Computed values

crystal	space group	theory	remark	hole mass (harmonic mean over directions) [m_e]
CoMgCr4O8	F-43m, no. 216	DFT-r2SCAN	not the ground state; doubtful	3.091